MACE-MPA-0 (machine-learned potential) predicts that Hf5IrGa2 (I4/mmm, no. 139) has a B_0 of 133 GPa.
HSE12s predicts that CaCoGe (P4/nmm) has a B_0 of 60 GPa.